We ran r²SCAN on a Zn atom (bonded to 4 O; 2.37 Å from the defect) at interstitial H (charge -1; as a hydroxyl; nearest metals Zn at 2.4 Å, Zn at 2.4 Å, Ga at 2.5 Å, In at 2.9 Å and Ga at 2.9 Å) in amorphous InGaZnO4 with a low mass density of 5.53 g cm⁻³ (remark: such values missed their lab check; a learned potential made the glass; metals trap two of the electrons, and in HSE06 such forms are almost never as stable as charge +1; includes a lasting rearrangement of the glass) and found that its C_Q (e²qQ/h) of ⁶⁷Zn is -15.0 MHz and its quadrupolar asymmetry is 0.58.